First-principles data

Task: estimate the SCAN+rVV10 result for SrGe2P2 in C2/m, No. 12.
Answer: atomic volume 21.8 A^3/atom